Computed values

compound & case & method & remark & isotropic 47Ti hyperfine splitting constant of the atom bearing the most spin density, in the 0 charge state [MHz] \\
\hline
Ti_Ga near the a-Al$_2$O$_3$/a-InGaZnO$_4$ interface & 0.5 Å from interface 2 in a-InGaZnO$_4$, coordinated by 5 O & HSE06 hybrid DFT & one site in one model; this method missed its lab check & 24.0 \\